Calculated properties

We ran HSE06 on a near-interface C dangling bond (three C–Si back bonds) in Al₂O₃/4H-SiC(0001) after Cl addition (in the 4H-SiC, 1.0 Å away from interface 2 with Al₂O₃, C face (0001̄)) (remark: one site in one model; this method missed its lab check) and found that its Fermi contact term of the C1̄3 hyperfine interaction on the highest-spin-density atom, charge state -1 is 89.5 MHz.
We ran HSE06 on near-interface C_O plus H in an a-HfO₂/a-InGaZnO₄ stack (at a depth of 1.0 Å in amorphous InGaZnO₄ from interface 2) (remark: one site in one model; this method missed its lab check) and found that its Fermi contact term of the C1̄3 hyperfine interaction on the highest-spin-density atom, charge state 0 is 73.1 MHz.